Computed values

crystal & case & method & shortest O-Ir distance [Å] & Bader charge of the O solute [e] & expansion normal to the boundary, relative to the clean one [Å] \\
\hline
O-decorated Σ5(001) twist GB in fcc-Ir & substitutional at Ir site, 2.71 solute atoms/nm² & r2SCAN meta-GGA & 1.98 & -0.87 & -0.06 \\